When Fe3CoNi2 (C2/m, No. 12) (on the lattice of Fe3CoPd2) is calculated with PBEsol, the polycrystalline P-wave velocity is 4.648 km s⁻¹, the polycrystalline shear wave velocity is 2.481 km s⁻¹ and the elastic-constant Debye temperature TD is 356.1 K. We ran PET-OMAD-S (machine-learned potential) on Ag3VTe4 (P-43m, No. 215) and found that its polycrystalline P-wave velocity is 1.848 km s⁻¹, its polycrystalline shear wave velocity is 0.859 km s⁻¹ and its elastic-constant Debye temperature TD is 90.74 K.